Simulation summary

at 0 K, r2SCAN+rVV10 gives Li<sub>2</sub>VSbO<sub>6</sub> [R3, #146] a max. clamped EO coefficient r<sub>ij</sub> of 21.94 pm/V, a clamped Pockels figure of merit n³r maximised over direction of 320.7 pm/V and a max. n³r^S/ε (ε parallel to the field) of 9.14 pm/V.
DD-r2SCANH with spin-orbit coupling predicts that BaB<sub>2</sub>P<sub>4</sub> [C2, #5] has a calculated bandgap energy of 2.08 eV.